DFT results

r2SCAN meta-GGA run on BaLaPd₄Sn₂(0001) slab (P-6m2, No. 187), half a plane of Ba termination above Pd finished: tensile surface stress τ averaged over in-plane directions = 0.3 N/m
r2SCAN meta-GGA run on Co₂Si₂Zr(001) slab (I4/mmm, No. 139), half a plane of Zr termination above Si finished: tensile surface stress τ averaged over in-plane directions = 0.9 N/m
r2SCAN+rVV10 run on YSc2In3Se6 (C2/m), (001) surface, ending in half a plane of In over 3 Se finished: tensile surface stress τ averaged over in-plane directions = 0.3 N/m
r2SCAN+rVV10 run on Pd(SO4)2 (C2/m), (110) surface, ending in O over O and S finished: tensile surface stress τ averaged over in-plane directions = 0.1 N/m
r2SCAN+rVV10 run on Cu2HgSnTe2Se2 (C2), (100) surface, ending in half a plane of Cu over TeSe finished: tensile surface stress τ averaged over in-plane directions = 0.2 N/m
r2SCAN+rVV10 run on LaY3As4 (Cmmm), (110) surface, ending in half a plane of LaY over 2 As finished: tensile surface stress τ averaged over in-plane directions = -0.3 N/m
r2SCAN meta-GGA run on CoZr₃(010) slab (Cmcm, No. 63), Zr termination above 2 Zr finished: tensile surface stress τ averaged over in-plane directions = 0.1 N/m
r2SCAN meta-GGA run on YPt2B (P6222), (10-11) surface, ending in half a plane of Y over YPt finished: tensile surface stress τ averaged over in-plane directions = 1.5 N/m
r2SCAN meta-GGA run on N₃Zr₄(001) slab (C2/m, No. 12), Zr termination above N, Zr and N finished: tensile surface stress τ averaged over in-plane directions = 1.2 N/m
r2SCAN meta-GGA run on SrZn₅(10-10) slab (P6/mmm, No. 191), half a plane of SrZn termination above Zn finished: tensile surface stress τ averaged over in-plane directions = 1.0 N/m
r2SCAN meta-GGA run on B₉Rb₄S₉(010) slab (P-1, No. 2), Rb₃S termination above S finished: tensile surface stress τ averaged over in-plane directions = 0.2 N/m
r2SCAN meta-GGA run on La₂Sn₅(171) slab (Cmmm, No. 65), La₂Sn₅ termination above La₂Sn₅ finished: tensile surface stress τ averaged over in-plane directions = 0.4 N/m
r2SCAN meta-GGA run on NaS₂Sn(0001) slab (R-3m, No. 166), half a plane of Na termination above S finished: tensile surface stress τ averaged over in-plane directions = -1.7 N/m
r2SCAN+rVV10 run on BaSr₅Te₆(131) slab (C2/m, No. 12), BaSr₅Te₆ termination above BaSr₅Te₆ finished: tensile surface stress τ averaged over in-plane directions = 0.6 N/m
r2SCAN meta-GGA run on Co₃Y(01-12) slab (R-3m, No. 166), 3 Co termination above Y finished: tensile surface stress τ averaged over in-plane directions = 2.0 N/m
r2SCAN+rVV10 run on I₃Zr(21-30) slab (P6₃/mcm, No. 193), 0.5 I (out of ZrI) termination above half a plane of I, half a plane of I, ZrI₀.₅ (out of ZrI) and I finished: tensile surface stress τ averaged over in-plane directions = -0.1 N/m
r2SCAN+rVV10 run on TlPrTe2 (R-3m), (10-14) surface, ending in Te over TlPr (remark: 4f levels left out) finished: tensile surface stress τ averaged over in-plane directions = 0.2 N/m
r2SCAN+rVV10 run on Pd₃Rb₂Se₄(001) slab (Fddd, No. 70), Rb termination above 2 Se finished: tensile surface stress τ averaged over in-plane directions = 0.2 N/m
r2SCAN+rVV10 run on HgCdTe2 (P-4m2), (100) surface, ending in half a plane of HgTe over CdTe finished: tensile surface stress τ averaged over in-plane directions = 0.2 N/m
r2SCAN+rVV10 run on C₃H₄KN₇O(100) slab (P2₁, No. 4), 2 H termination above CN (out of CH₂N), half a plane of N₄O₂, C, 2 H (out of CH₂N) and C finished: tensile surface stress τ averaged over in-plane directions = 0.1 N/m
r2SCAN meta-GGA run on Co₂InZr₂(100) slab (P4/mbm, No. 127), Zr termination above Co finished: tensile surface stress τ averaged over in-plane directions = 1.2 N/m
r2SCAN+rVV10 run on orthorhombic CsPbBr3 (Pnma), (100) surface, ending in Br over Cs finished: tensile surface stress τ averaged over in-plane directions = 0.2 N/m
r2SCAN meta-GGA run on Ba₁₀Cu₅O₁₇(010) slab (P-1, No. 2), half a plane of Cu termination above O, Ba and O finished: tensile surface stress τ averaged over in-plane directions = 0.3 N/m
r2SCAN meta-GGA run on half-Heusler MnNiSb(100) slab, half a plane of Ni termination above MnSb finished: tensile surface stress τ averaged over in-plane directions = 0.5 N/m
r2SCAN+rVV10 run on Ba₂SbSe₅Te(100) slab (Cmc2₁, No. 36), Ba2SbSe5Te termination above Ba2SbSe5Te finished: tensile surface stress τ averaged over in-plane directions = -0.2 N/m
r2SCAN meta-GGA run on half-Heusler MgNiSb (F-43m), (110) surface, ending in MgNiSb over MgNiSb finished: tensile surface stress τ averaged over in-plane directions = 0.8 N/m
r2SCAN meta-GGA run on BaAlGeF (P4/nmm), (102) surface, ending in AlF over BaGe finished: tensile surface stress τ averaged over in-plane directions = 0.8 N/m
r2SCAN meta-GGA run on orthorhombic CoSe₂(110) slab, Se termination above Se and 2 Co finished: tensile surface stress τ averaged over in-plane directions = 3.1 N/m
r2SCAN meta-GGA run on GeIr₃(110) slab (I4/mcm, No. 140), half a plane of Ir₂Ge₂ termination above Ir finished: tensile surface stress τ averaged over in-plane directions = 3.5 N/m
r2SCAN meta-GGA run on C15 GdFe2 (Fd-3m), (110) surface, ending in half a plane of Fe over GdFe finished: tensile surface stress τ averaged over in-plane directions = 1.0 N/m
r2SCAN meta-GGA run on B2 RuSi(100) slab, half a plane of Si termination above Ru finished: tensile surface stress τ averaged over in-plane directions = 0.2 N/m
r2SCAN meta-GGA run on ordered Mg₀.₂Cd₀.₈O(110) slab (I-4, No. 82), half a plane of O termination above Cd and O finished: tensile surface stress τ averaged over in-plane directions = 0.4 N/m